Within r2SCAN, sevenfold CoSi₂(001)/Si(001) interface with Sb substituted for Si (1.69×10¹⁴/cm²) (remark: a nearly equal site gives another shift; an idealized interface; this method failed its lab check) is found to have a Schottky barrier height for electrons of 0.44 eV and a p-type SBH of 0.33 eV.
Within HSE06 + spin-orbit coupling, the junction between Ge and Si₁₋ₓGeₓ (x = 0.59375), (110) orientation, at the in-plane lattice constant of Ge is found to have a CBO (second layer relative to the first layer) of -0.080 eV, a VBO (first layer relative to the second layer) of 0.262 eV, a calculated band gap E_g of the first layer of 0.716 eV and a calculated band gap E_g of the second layer of 0.899 eV.
Within HSE06, H as an interstitial at the interface of InAs on GaSb(001) (1.33×10¹⁴ per cm²) is found to have an E(solute at interface) − E(solute in bulk GaSb) of -0.02 eV, an E(solute at interface) − E(solute in bulk InAs) of -0.04 eV and a partition energy in InAs relative to GaSb of 0.03 eV.
Pb(110)/PdSe₂ monolayer was studied in r2SCAN+rVV10, where its unrelaxed work of adhesion equals 0.524 J/m^2, its interfacial separation d_int equals 2.596 angstrom, its work function Φ of the contact equals 3.784 eV and its ΔE_vac on adding the sheet equals 0.682 eV.
a film of Ag(111) on TaN-terminated Ta₂N(11−21) was studied in r2SCAN+rVV10, where its W_sep equals 2.52 J/m^2, its min(W_sep, 2γ_metal) equals 2.48 J/m^2, its contact angle (CA) equals 0 degrees and its equilibrium interface separation d_eq equals 2.37 angstrom.
Within r2SCAN, a HfW/HfO₂ gate stack (remark: a learned potential made the glass) is found to have a vacuum work function of the separated metal slab of 3.561 eV and an unrelaxed W_sep of 3.554 J/m^2.
Within r2SCAN+rVV10, a film of In(101) on NaCl(001) (remark: this method failed a lab check: a work of adhesion's change between two substrates) is found to have a W_sep of 0.25 J/m^2, a min(W_sep, 2γ_metal) of 0.25 J/m^2 and a contact angle (CA) of 121 degrees.
Within r2SCAN+rVV10, a CsCl-type PrHg(100)/sulvanite-type Cu₃TaTe₄(100) stack (remark: this method failed a lab check: work of separation) is found to have a W_sep of 1.67 J/m^2.
a CsCl-type ThTe(110)/cubic CdSe(110) stack was studied in r2SCAN+rVV10 (remark: this method failed a lab check: work of separation), where its W_sep equals 1.13 J/m^2.
a film of Al(111) on Zr-terminated SrZrO₃(101) was studied in r2SCAN+rVV10, where its equilibrium interface separation d_eq equals 2.30 angstrom.
Within r2SCAN+rVV10, an orthorhombic Pb₃O₄(100)/monoclinic MgMoO₄(010) stack is found to have a W_sep of 0.43 J/m^2, a shortest interfacial contact distance of 2.08 angstrom and a dipole potential step across the interface of -0.20 eV.
Within r2SCAN+rVV10 with dielectric-dependent hybrid r2SCAN band edges, chalcopyrite AgGaTe₂(110) grown on cubic CdSe(110) (remark: not checked against measurements) is found to have a VBO (film relative to the substrate) of 1.07 eV and a CBO (film relative to the substrate) of 0.47 eV.
Cd(10-10)/α-In₂Se₃ monolayer (octahedral In down) was studied in r2SCAN+rVV10, where its ΔE_vac on adding the sheet equals -0.279 eV.
the junction between AlₓGa₁₋ₓAs (x = 0.4375) and GaAs₁₋ₓPₓ (x = 0.125), (001) orientation, at the in-plane lattice constant of GaAs was studied in HSE06 + spin-orbit coupling, where its CBO (second layer relative to the first layer) equals -0.294 eV, its VBO (first layer relative to the second layer) equals -0.221 eV, its calculated band gap E_g of the first layer equals 1.916 eV and its calculated band gap E_g of the second layer equals 1.401 eV.
Within r2SCAN, a crystalline Pd/HfO₂ gate stack, with 2 O/nm² at the interface (remark: a learned potential made the glass; this method failed its lab check) is found to have a WF_eff of 5.702 eV.
a fcc Al(111)/orthorhombic TlF(100) stack was studied in r2SCAN+rVV10, where its shortest interfacial contact distance equals 3.22 angstrom and its dipole potential step across the interface equals 0.45 eV.
Within r2SCAN+rVV10, a rhombohedral LaCuO₃(10-14)/pyrochlore La₂Zr₂O₇(110) stack (remark: this method failed a lab check: work of separation) is found to have a W_sep of 0.86 J/m^2.
a film of Re(0001) on TiN(110) was studied in r2SCAN+rVV10, where its W_sep equals 4.03 J/m^2, its min(W_sep, 2γ_metal) equals 4.03 J/m^2, its contact angle (CA) equals 75 degrees and its equilibrium interface separation d_eq equals 2.03 angstrom.
orthorhombic PbZrO₃(011) grown on monoclinic Pb₂O₃(10-2) was studied in r2SCAN+rVV10 with HSE06 band edges, where its VBO (film relative to the substrate) equals 0.06 eV and its CBO (film relative to the substrate) equals 1.60 eV.
Within r2SCAN+rVV10, a hexagonal NbSi₂(10-10)/perovskite LaRhO₃(001) stack is found to have a shortest interfacial contact distance of 1.67 angstrom and a dipole potential step across the interface of -0.58 eV.
a hexagonal Ti₂AlC(0001)/tetragonal Ta₂Si(101) stack was studied in r2SCAN+rVV10, where its W_sep equals 4.09 J/m^2, its shortest interfacial contact distance equals 2.50 angstrom and its Φ(film) − Φ(substrate) equals 0.75 eV.
trigonal SiTe₂(0001) on a cubic AlAs(110) substrate was studied in r2SCAN+rVV10 with HSE06 band edges (remark: this method failed a lab check: a barrier's change between two metals on one substrate), where its Schottky barrier to the conduction band equals 1.03 eV and its Schottky barrier to the valence band equals 0.95 eV.
Within a dielectric-dependent hybrid + spin-orbit coupling, the junction between AgTaₓNb₁₋ₓO₃ (x = 0.5) and KNbO₃, (001) orientation, at the in-plane lattice constant of SrTiO₃ is found to have a VBO (first layer relative to the second layer) of 0.738 eV, a calculated band gap E_g of the first layer of 2.636 eV and a calculated band gap E_g of the second layer of 2.983 eV.
the Al₀.₈Y₀.₂O₁.₅/GaN insulator-semiconductor interface was studied in dielectric-dependent PBE0 (remark: a learned potential made the glass), where its calculated forbidden gap width of the dielectric equals 6.893 eV.
the Hf₀.₆Al₀.₄O₁.₈/Si insulator-semiconductor interface was studied in r2SCAN with hybrid band edges (remark: a learned potential made the glass; this method failed its lab check), where its CBO (insulator relative to the semiconductor) equals 1.325 eV and its VBO (semiconductor relative to the insulator) equals 4.142 eV.
Within r2SCAN+rVV10 with HSE06 band edges, In(101)/PdSe₂ monolayer (remark: this method failed a lab check: a barrier's change between two contacts, against spectra) is found to have a Schottky barrier to the conduction band of 0.554 eV and a Schottky barrier to the valence band of 1.691 eV.
a film of ScNi₂Ga on 3C-SiC(100) was studied in r2SCAN with HSE06 band edges (remark: this method failed its lab check), where its Schottky barrier to the conduction band equals 0.75 eV and its Schottky barrier to the valence band equals 1.47 eV.
Within r2SCAN, PdGa on H-terminated diamond(111) is found to have an interface energy per unit area of 0.20 J/m^2.
Within r2SCAN, Os3Ta on amorphous ZrO2 (remark: a learned potential made the glass; this method failed a lab check: effective work function on HfO₂) is found to have a WF_eff of 4.266 eV.
YGa2 on CdZnTe2(110) was studied in r2SCAN, where its interface energy per unit area equals 0.22 J/m^2.
a film of Fe₃Sn on 4H-SiC(0001) was studied in r2SCAN with HSE06 band edges (remark: this method failed its lab check), where its Schottky barrier to the conduction band equals 1.13 eV and its Schottky barrier to the valence band equals 2.00 eV.
a cubic Ir(111)/monoclinic Nb₂O₅(100) stack was studied in r2SCAN+rVV10, where its shortest interfacial contact distance equals 2.04 angstrom and its dipole potential step across the interface equals -0.12 eV.